Calculated properties

hexagonal PdZr₃Hf₃Sb₂ (space group #189) was studied in vdW-DF-C09 (remark: doubtful: it includes the strain energy of another functional's geometry), where its formation energy from the elements equals -0.6 eV/atom.

orthorhombic ScOI (space group #59) was studied in vdW-DF-C09 (remark: doubtful: it includes the strain energy of another functional's geometry), where its formation energy from the elements equals -3.1 eV/atom.